* marcasite-type rhodium pernitride, +0.8% uniaxial strain along [010]: r2SCAN theoretical electronic band gap 0.0 eV
* quartz-type germanium dioxide, +0.75% uniaxial strain along [1-100]: ωB97X theoretical electronic band gap 10.5 eV; vs experiment: unstrained GeO2 (hexagonal, quartz type, P3121): band gap = 6.6 eV
* TiSSe, freestanding sheet, +4% uniaxial strain in its plane, at right angles to a shortest lattice vector: r2SCAN theoretical electronic band gap 0.0 eV
* weberite-type Gd₃NbO₇ in C222₁, no. 20: r2SCAN theoretical electronic band gap 3.0 eV
* Ta3As2 in P4/m, on the lattice of V3As2: PBEsol theoretical electronic band gap 0.0 eV
* MnGe₂SSe₂ in Imm2, no. 44: SOGGA11 theoretical electronic band gap 0.0 eV
* B2 IrAl, +1.5% biaxial strain in the (111) plane, other dimensions held: HSE06 theoretical electronic band gap 0.0 eV
* NbW in Amm2, no. 38, -1.6% uniaxial strain along [001]: PBEsol theoretical electronic band gap 0.0 eV
* KMnVF₆ in P312, no. 149: SCAN0 theoretical electronic band gap 5.1 eV
* Hf₃Ti₃Ge₂Si in P6̄2m, no. 189: LDA theoretical electronic band gap 0.0 eV
* Cu₂BiAlSe₄ in I4̄2m, no. 121, on the lattice of Cu2TlAlSe4: HSE06 theoretical electronic band gap 0.8 eV
* Nb₄O₅ in P4₂/nmc, no. 137, +1.2% biaxial strain in the (100) plane: vdW-DF-cx theoretical electronic band gap 0.0 eV